DFT results

## cubic boron nitride
AM05 results
calculated band gap: 4.30 eV
observed: band gap 6.4 eV (cubic)

## Mg4SeTe3 in P-4m2
DFT (PBEsol) results
softest optical mode frequency at q = 0 (negative if unstable): 42.14 1/cm
average lattice thermal conductivity at 300 K: 6.862 W/(m K)
lattice thermal conductivity perpendicular to the c axis at 300 K: 7.410 W/(m K)
κL,c(300 K): 5.767 W/(m K)
average lattice thermal conductivity of the isotopically pure crystal at 300 K: 7.074 W/(m K)

## MoSi2-type Ti2Pd in I4/mmm, tetragonal
DFT (PBEsol) results
resistivity ρ at 300 K: 14.9 μΩ·cm

## AlPbO3 in P-31m, trigonal, uniaxial [11-20] strain of -1%
DFT (PBEsol) results
cell volume per atom: 14.9 Å^3/atom

## PdIn in Pm-3m, +0.8% uniaxial strain along [110]
DFT (PBEsol) results
remark: without LO-TO splitting
highest-frequency Γ mode without LO–TO splitting: 149 1/cm

## BaSrAuGa in R3m, rhombohedral
r2SCAN+rVV10 results
DOS near EF (about ±0.2 eV): 0.788 states/eV per atom
mean Fermi velocity ⟨vF⟩: 2.723 10⁵ m/s

## TiVS2Te2 in P-6m2, hexagonal, same cell size and shape as TiMoS2Te2
rVV10 results
magnetic moment per atom: 0.18 μB per atom

## MgAgZn2 in I4/mmm, tetragonal
WC+SOC results
DOS near EF (about ±0.2 eV): 0.260 states/eV per atom
mean Fermi velocity ⟨vF⟩: 10.36 10⁵ m/s

## SrZn2AlSi in Imm2, orthorhombic
r2SCAN meta-GGA results
E_f: -0.36 eV per atom

## SnSiO4 in I-4, tetragonal, +4.5% biaxial strain parallel to (001)
GAM results
E_strain: 5.783 meV atom⁻¹
mean in-plane stress σ∥ (positive = tensile): 1.368 GPa

## YCu4Ag in F-43m, cubic
WC results
E_f: -0.25 eV per atom

## SrPtF in R-3m
r2SCAN meta-GGA results
remark: doubtful: the gap is so narrow that the bands may be crossed or inverted
calculated direct gap Eg,dir: 0.907 eV

## In3AlAs2Sb2 in Cmm2, +0.5% uniaxial strain along [010]
BEEF-vdW results
remark: doubtful: differences from other cells or methods may come from unequal k-meshes, smearings or other settings
softest optical mode frequency at q = 0 (negative if unstable): 41.08 1/cm

## Zr4InN2S in P-6m2, hexagonal, same cell size and shape as Zr4InC2S
DFT-LDA results
DOS near EF (about ±0.2 eV): 0.402 states/eV per atom

## CoFe in R-3m, rhombohedral
HSE06 hybrid DFT results
magnetic moment per atom: 2.49 μB per atom
observed: CoFe (phase not stated): saturation moment per atom 2.4 μB (293 K)

## RbMgBi in P4/nmm, tetragonal, -2.25% biaxial strain parallel to (110)
DFT (PBEsol) results
cell volume per atom: 33.9 Å^3/atom